First-principles data

Formula & Space group & Theory & Remark & Bulk modulus B [GPa] \\
\hline
SrCu2Al9 & P6/mmm & PET-OMat-S (machine-learned potential) & - & 67 \\
cubic HfMoZn$_{4}$ & F-43m & SevenNet-0 (machine-learned potential) & - & 139 \\
rhombohedral Zn$_{7}$S$_{2}$Se$_{3}$Te$_{2}$ & R3m & Stillinger-Weber (force field) & - & 87 \\
Cs2Ca2SbBi & P4mm & DFT-PBEsol & - & 18 \\
orthorhombic ordered AlP$_{0.5}$As$_{0.25}$Sb$_{0.25}$ & Pmm2 & PET-OMAD-S+D3(BJ) (machine-learned potential) & - & 74 \\
orthorhombic Ga$_{2}$AlPAs$_{2}$ & Imm2 & DFT-PBEsol & - & 75 \\
monoclinic Ti$_{2}$NbMo$_{5}$ & C2/m & MACE-MPA-0 (machine-learned potential) & - & 226 \\
rhombohedral LaZnPO & R-3m & MACE-MPA-0 (machine-learned potential) & - & 104 \\
tetragonal YNiSi & P4/nmm & DFT-HSE06 & - & 103 \\
hexagonal ZnWN$_{2}$ & P6$_{3}$mc & DFT-PBEsol & - & 266 \\
Sr2TeI2 & R-3m & rVV10 & - & 19 \\
trigonal ordered Cd$_{0.75}$Zn$_{0.25}$S$_{0.25}$Te$_{0.75}$ & P3m1 & PET-MAD-S 1.6+D3(BJ) (machine-learned potential) & - & 46 \\
Si3N2O3 & Cmcm & DFT-HSE06 & doubtful: it relaxed to a cell whose proportions differ from the given one's by over 8% & 221 \\
trigonal Rh$_{2}$In$_{3}$ & P-3m1 & DFT-PBEsol & - & 132 \\
TlGaO2Cl2 & C2/c & rVV10 & - & 36 \\
orthorhombic TaNb$_{2}$Co$_{2}$Mo & Cmmm & DFT-PBEsol & - & 228 \\